Simulation summary

formula & space group & system & functional & remark & result \\
\hline
CuTaO₃ & C2/m & (111) face & DFT (r2SCAN) & perhaps lowered by a distortion & E_surf 0.75 J m⁻² \\
SmZnPO & R3̄m & - & DFT (r2SCAN) & - & ρ 6.32 g/cm3; energy relative to competing phases -79 meV per atom \\
γ-Zn₃(PO₄)₂ & P2₁/c & - & DFT (r2SCAN) & - & net magnetization 0.00 μ_B/atom \\
AgAl₂AsSe₂ & I4̄m2 & - & r²SCAN+rVV10 & - & ρ 4.59 g/cm3; energy relative to competing phases 37 meV per atom; crystal binding energy relative to isolated atoms 3.84 eV per atom \\
LaTiSbO₆ & P312 & (21̄1̄2) face & DFT (r2SCAN) & - & E_surf 1.03 J m⁻² \\
V₂AlB₆ & P6/mmm & (0001) face & DFT (r2SCAN) & - & electron work function 4.23 eV \\
TbFeAl & Amm2 & - & DFT (r2SCAN) & - & bulk modulus B 81 GPa \\
YTi2N3 & P-3m1 & (10-12) surface & DFT (r2SCAN) & - & electron work function 2.17 eV \\
Li₁₃Ag₃ & Pm3̄m & - & DFT (r2SCAN) & - & bulk modulus B 22 GPa \\
Cs3MnF7 & P4/mbm & - & hybrid DFT (HSE06) & the magnetic order is undecided & largest atomic magnetic moment 2.52 μB; μ_0M 0.15 T; energy advantage of parallel spin alignment over the best alternative arrangement 0.0 meV per magnetic atom \\
CuHg₂Se₃ & Imm2 & - & DFT (r2SCAN) & - & ρ 7.51 g/cm3; energy relative to competing phases 36 meV per atom; crystal binding energy relative to isolated atoms 2.27 eV per atom; Fermi-level density of states 0.49 per eV per atom \\
La₄Al₂O₉ & P2₁/c & - & hybrid DFT (HSE06) & - & heat of formation -3.48 eV per atom \\